Simulation summary

With harmonic transition-state theory on optB88-vdW//rev-vdW-DF2, we obtain for the reaction AlH(Me-amd)* → Al(Me-amd)* + H* on Al/Ru-terminated RuAl(110) (Me-amd: N,N'-dimethylacetamidinate) (remark: the same calculation in rev-vdW-DF2 missed its lab check on barriers) a log10 k<sub>f</sub>(200 °C) in s⁻¹ of 11.2, a log10 k<sub>f</sub>(300 °C) in s⁻¹ of 11.6 and a log10 k<sub>f</sub>(400 °C) in s⁻¹ of 11.9.

Calculations on a tin–lutetium defect pair (Sn<sub>Hf</sub>–Lu<sub>Hf</sub>) in monoclinic hafnia (charge +1, spin 1, about C1 symmetry, nucleus: O with 2 Hf at 2.12 to 2.21 Å and 1 Lu at 2.23 Å, with the most spin) with DD-PBE0 on HSE06 geometries yield an a<sub>iso</sub>(¹⁷O) of -20.7 MHz, a ¹⁷O anisotropic HFCC A<sub>aniso</sub> (A∥ = A<sub>iso</sub> + 2A_aniso) of -57.8 MHz, an eQV_zz/h at the ¹⁷O nucleus of -13.7 MHz and a site spin magnetisation (Voronoi-cell integration) of 0.771 electrons.

Calculations on the surface reaction Mo(C<sub>6</sub>H<sub>6</sub>)<sub>2</sub>_ads → Mo(C<sub>6</sub>H<sub>6</sub>)_ads + C<sub>6</sub>H<sub>6</sub>_ads on Mo(321) with a H precoverage of 10.8 × 10¹⁴ atoms/cm² (1.67 nm² cell) with optB88-vdW//rev-vdW-DF2 (remark: the same calculation in rev-vdW-DF2 missed its lab check on clean surfaces' barriers; an adsorbate's ring lies on the surface, and has nearly left its metal; no saddle, and the path may rise further) yield a ΔE<sub>max</sub> of the proposed path vs. adsorbed reactant of 0.34 eV.

With DFT-r2SCAN, we obtain for Ir migration by the interstitial mechanism in Nb4N3 (I4/mmm) (remark: not checked against measurements) a migration barrier within the (001) plane of 3.42 eV, an E<sub>m</sub> (3D), upper bound of 4.05 eV and a dissolution energy of Ir at the rate-limiting saddle point (reference: bulk iridium) of 7.99 eV.

Calculations on a Cl atom (in Cl4W; bonded to W) of reacted WCl6 (split into Cl4W (on Ru) and 2 × Cl (on Ru)) on bare (0001)-oriented ruthenium surface (coverage 0.99 per nm²) with r2SCAN ΔSCF on r2SCAN+rVV10 geometries (remark: its lab check passed, but had no case like this; other products may be lower) yield a Cl 2p3/2 binding energy (referenced to the Fermi level, calibrated to one measured line) of 198.09 eV.

Calculations on the band of the symmetric Ga-N stretch of NH bonded to three Ga (7 modes per cell) on GaN(10-10) with OH and H coadsorbed one per site on all first-layer Ga and N atoms respectively (1.0 nm² cell) with DFT-PBEsol (remark: not checked against measurements; less sure, as it couples to atoms that were held) yield an I<sub>IR</sub> per cell (E ⊥ surface) of 29 km/mol.

Calculations on Pb on Ba's site in rhombohedral BaTiO3 (R3m) with DFT-HSE06 yield a r<sub>min</sub>(Pb–O), charge state q = +2 of 2.16 Å, a displacement of Pb from the lattice site in charge state +2 of 0.74 Å, a r<sub>min</sub>(Pb–O), charge state q = 0 of 2.50 Å and a displacement of Pb from the lattice site in charge state 0 of 0.26 Å.

With r2SCAN ΔSCF, we obtain for amorphous indium gallium oxide with an atomic In:Ga ratio of 1:1 (defect-free) (remark: such values missed their lab check; a learned potential made the glass) a mean over 8 quenched samples of the change in the mean E<sub>B</sub>(O 1s) − E<sub>B</sub>(Ga 2p) relative to crystalline β-Ga<sub>2</sub>O<sub>3</sub> of -0.31 eV, a ΔΔE_B(O 1s − Ga 2p), site mean, relative to crystalline β-Ga<sub>2</sub>O<sub>3</sub>, minimum of 8 quenched samples of -0.45 eV, a Δ⟨BE(O 1s) − BE(Ga 2p)⟩ vs crystalline β-Ga<sub>2</sub>O<sub>3</sub>, max over 8 quenched samples of -0.18 eV, a spread (1 SD) of the change in the mean O 1s − Ga 2p core-level binding energy separation among 8 quenched structures of 0.09 eV, a ΔΔE_B(O 1s − In 3d), atom-averaged, relative to crystalline In<sub>2</sub>O<sub>3</sub>, mean over 8 quenched samples of 0.09 eV and a change in the mean O 1s − In 3d binding-energy difference relative to crystalline In<sub>2</sub>O<sub>3</sub>, lowest of 8 quenched samples of 0.01 eV.

Calculations on the band of the skeletal bend at C bonded to three C and Hf (mixed with the skeletal bend at CH bonded to two C and Hf; 2 modes per cell) at the reacting site after the step O-H* + Hf(MeCp)2Me(OMe) → O-Hf(MeCp)2Me* + MeOH on α-cristobalite SiO<sub>2</sub>(101) with a single-silanol density of 4.9 nm⁻² (1.6 nm² cell) with DFT-PBEsol (remark: not checked against measurements; the product may have lower forms; rough, from few k-points) yield a sum of the two in-plane components of the infrared intensity per cell of 6.3 km/mol.

With r2SCAN+rVV10, we obtain for the etch step ClF3(g) → ClF (near the surface, with no covalent bond to it) + F (held as an anion, near the surface but with no covalent bond to it) + F (on the site's own Si), with the surface's Si-Si parted (the first reaction of ClF3 near the Si-Si dimer bond of (*Si)2(*SiCl)SiCl) on (2×1)-reconstructed Si(100) surface with each dimer atom capped by a single Cl (1.18 nm² cell) a scissile F–Cl bond length in the transition structure of 2.06 Å.

With PW6B95-D3(BJ) on a saddle from the learned potential OrbMol-v2, we obtain for the gas-phase ligand exchange Ir(hfac)(CO)2 + Si2H6 → IrH(CO)2 + CF3C(O)CHC(CF3)OSiH2SiH3 (hfac: hexafluoroacetylacetonate) (remark: not checked against measurements; DFT didn't confirm this saddle) a TS electronic energy relative to the isolated reactants (singlet surface, step 2 of 2) of 95.4 kJ/mol.

Calculations on the reaction CH<sub>3</sub>CH<sub>2</sub>OH* + F* → CH<sub>3</sub>CH<sub>2</sub>O* + HF* on Rh(111) precovered with 9.9 F per nm² (1.01 nm² cell) with harmonic transition-state theory on rev-vdW-DF2 (remark: this method missed its lab check on clean surfaces' barriers) yield a base-10 logarithm of the per-site forward rate constant in s⁻¹ at 200 °C and unit coverages of 6.1, a base-10 logarithm of the per-site forward rate constant in s⁻¹ at 300 °C and unit coverages of 7.3 and a base-10 logarithm of the per-site forward rate constant in s⁻¹ at 400 °C and unit coverages of 8.1.

Calculations on an O atom (bonded to 2 Ga and 1 Zn at 1.86 to 1.99 Å) in amorphous phase of In-Ga-Zn-O with 1:3:2 cation stoichiometry (defect-free, quenched sample 6) with LAK on r2SCAN geometries (remark: such values missed their lab check; a learned potential made the glass) yield a ¹⁷O NMR quadrupolar coupling parameter C_Q of 4.54 MHz.

Calculations on an O atom (bonded to 2 Ga and 1 Zn; 3.63 Å from the defect) at an O vacancy holding two H (charge 0; as two H on metals; the missing O was bonded to 2 In, 1 Ga and 1 Zn; nearest metals In at 2.0 Å, Ga at 2.3 Å, Zn at 2.6 Å, In at 2.6 Å and Zn at 3.5 Å) in reduced-density amorphous InGaZnO<sub>4</sub> (ρ = 4.75 g cm⁻³) with HSE06 on r2SCAN geometries (remark: such values missed their lab check; a learned potential made the glass; includes a lasting rearrangement of the glass) yield a ¹⁷O NMR quadrupolar coupling parameter C_Q of 5.34 MHz.

Calculations on a free-standing α-PbO<sub>2</sub>-type (Pbcn) GeO<sub>2</sub>(001) slab with 8 cation layers (indexed on a 4.3 × 5.3 × 4.8 Å cell, bare) with r2SCAN+rVV10 (remark: not checked against measurements) yield an average bond length of 3-fold coordinated surface O of 1.90 Å and an average net atomic charge (Bader) of surface oxygen with 3 cation neighbors of -1.27 e.

With DFT-r2SCAN, we obtain for an O atom (bonded to 1 In and 3 Zn; 2.99 Å from the defect) at an O vacancy holding two H (charge +2; as one H on metal and a hydroxyl; the missing O was bonded to 2 In and 2 Zn; nearest metals Zn at 1.9 Å, In at 2.1 Å, Zn at 2.6 Å, In at 3.0 Å and In at 3.6 Å) in amorphous indium zinc oxide with an atomic In:Zn ratio of 1:1 (remark: not checked against measurements; a learned potential made the glass; without the cell's charged background, about 0.2 eV higher per unit of positive charge; with the core hole its sign may differ) an initial-state O 1s core-level shift (CLS) from the mean O binding energy in the defect-free film of 0.47 eV and a change in the atom's initial-state O 1s binding energy on introducing the defect of -0.06 eV.